Simulation summary

(001)-oriented HfZrSn surface (#62), t_film = 13.6 Å
functional: GAM
mean density of states in a window of roughly ±0.2 eV centred on EF: 0.959 states/eV per atom

MoSn4S10 (#12), freestanding sheet, 1-layer
functional: DFT-HSE06
magnetic moment: 0.13 Bohr magnetons per atom

(110)-oriented SrRh2As2 surface (#14), t_film = 7.8 Å
functional: DFT-HSE06
mean density of states in a window of roughly ±0.4 eV centred on EF: 0.201 states/eV per atom

LiLa2FeO6 (#148), Cd-for-Fe substitution, sublattice concentration 1/4
functional: PBEsol+SOC
remark: not the ground state; doubtful: the run may have ended in a false, metastable or unconverged electronic or spin state
M_tot per cell: 7.952 Bohr magnetons

PtNi8 (I4/mmm), (100) surface, 11.2 Å film
functional: SevenNet-l3i5 (machine-learned potential)
E_surf: 2.37 J/m²

(11-20)-oriented BeHfSi surface (#194), t_film = 3.7 Å
functional: DFT-PBEsol
work function φ: 4.36 eV

KHClI (Pm), Na substituting for K, 1 in 8
functional: DFT-r2SCAN
a: 4.799 Å
b lattice parameter: 4.602 Å
lattice constant c: 6.667 Å
mean distance between the dopant and its 6 nearest neighbours: 3.249 Å
lattice volume change on a per-atom basis: -2.558 %

Au8Sn (#139), Bi-for-Sn substitution, sublattice concentration 1/8
functional: MS1
remark: doubtful: it includes the strain energy of another functional's geometry
energy of substitution: 0.71 eV